Calculated properties

formula & case & functional & remark & result \\
\hline
surface-hydroxylated m-ZrO$_2$($\bar{1}$11) (4.5 OH_br/nm²) & N atom (in C4H12N2Zr; bonded to 2 C and Zr; accepting an H bond from O) of the adsorbed product of the step O-H* + O-Zr(NMe2)3* → (O)2Zr(NMe2)2* + HNMe2 (earlier: Zr(NMe2)4 binds at O-H and loses NMe2 as HNMe2), adsorbed at a surface density of 0.75 × 10¹⁴ per cm² & r²SCAN ΔSCF on r²SCAN+rVV10 geometries & its lab check passed, but had no case like this; the product may have lower forms & core-level N 1s binding energy (from the vacuum level of the adsorbate-free surface, calibrated to one measured line) 402.31 eV \\
a 4-layer stack of GaSe in AbbA BccB AbbA BaaB stacking & sites lettered from the bottom, anions in capitals & optB86b-vdW & not checked against measurements; sensitive to the choice of valence shells & spacing between the facing atomic planes of layers 1 and 2 (from the bottom) 3.211 Å; spacing between the facing atomic planes of layers 2 and 3 (from the bottom) 3.205 Å; spacing between the facing atomic planes of layers 3 and 4 (from the bottom) 3.242 Å \\
the reaction Si2Cl6* → 2 SiCl3* on Si-terminated TaSi2(10-12) precovered with 11.8 Si per nm² & 1.53 nm² cell & rev-vdW-DF2 & - & Si-Si distance in the transition state (breaking bond) 3.71 Å; magnitude of the transition state's imaginary frequency (rigid slab) 51 cm-1; net Bader charge on the adsorbate in the transition state -0.71 e; zero-point correction to the forward barrier -0.05 eV \\
hydroxylated alpha-Al$_2$O$_3$(0001) (15.3 bridging OH/nm²) & one impact of a neutral 25 eV Ar atom, straight down the normal, aimed 1.44 Å off the H atom sitting 0.8 Å above the top and 0.95 Å off the O atom at the top, slab at 0 K & r²SCAN molecular dynamics & not checked against measurements; a longer run might end differently; one trajectory, not a mean & number of the slab's bonds left broken 0.00 \\